Compound, Case, Method, Remark, Defect formation energy of the 0 charge state for E_F at the valence band edge [eV]
beta-gallium oxide, "point defect Br_{O}, 4i site, CN = 3 (Ga), d_avg = 1.91 Å, optimal growth limit for incorporation, with μ_Br − μ_Br(elemental) = -1.22 eV and μ_O − μ_O(elemental) = -3.37 eV", r2SCAN with HSE06 band edges + a hydrogenic model with r2SCAN's band mass, not converged with the cell's size; not checked against measurements, 3.10